First-principles data

compound	case	theory	surface-normal KE of SiBr at 9.5 fs [eV]	surface-normal KE of SiBr at 19.47 fs [eV]	surface-normal KE of SiBr at 29.74 fs [eV]	surface-normal KE of SiBr at 40.39 fs [eV]	surface-normal KE of SiBr at 53.41 fs [eV]	surface-normal KE of SiBr at 65.24 fs [eV]
Br-modified Si(100) (1.7 Br atoms/nm² added to the clean p(2×2) buckled-dimer surface)	recoil ejection of SiBr from the surface, 16.93 eV of recoil energy imparted along the outward normal to the entire SiBr moiety, attached via 3 Si–Si bonds with its Si lying 2.08 Å beneath the topmost atom, 1.18 nm² simulation cell, 0 K, single run	r2SCAN molecular dynamics	15.99	13.91	11.93	10.79	9.74	8.93